{"formula": "(001)-oriented monoclinic HfO2 with an aminated surface of 3.8 NH2 bridges and 3.8 OH bridges per nm²", "case": "full inhibitor layer of aniline (bound by aniline + NH2* → C6H6N* + NH3), surface cell area 1.06 nm², 3.8 molecules nm⁻²", "xc": "r2SCAN+rVV10", "remark": "the slab has a lower form", "mean length of the N-Hf bonds to the surface [Å]": 2.28, "mean Bader charge of a molecule's largest adsorbed fragment [e]": -0.62, "change in the cell's dipole moment from the uninhibited surface (positive if its positive end points outward) [e Å]": -0.50}